DFT results

Formula; Case; Method; Remark; ⁷¹Ga C_Q [MHz]; Asymmetry parameter of the nuclear quadrupole interaction
amorphous InGaZnO4 (cooled at 270 K/ps); Ga atom (bonded to 5 O at 1.88 to 2.00 Å), defect-free, quenched sample 7; DFT (r2SCAN); "such values missed their lab check; a learned potential made the glass; the sign means little, as η is near 1"; -17.0; 0.97